Computed values

We ran GGA-PBEsol on a (0001) slab of Au7Ag2 (space group P-31m) (14.2 Å slab) and found that its surface energy is 0.91 J/m².
When a (10-10) slab of MgFe2 (space group P6_3/mmc) (8.3 Å slab) is calculated with MGGAC, the net moment is 1.78 μB per atom.
When a thin film exposing the (100) face of YMnPdSi2 (about 8 Å thick, with copper in place of the outermost manganese) is calculated with DFT-LDA, the density of states within about 0.2 eV of the Fermi level is 0.688 states/eV per atom, the spin polarisation near the Fermi level is -2.47 % and the largest spin moment on one atom is 2.369 μB.
When Ag5Sn (space group R32) is calculated with AM05, the energy of formation is -0.04 eV per atom.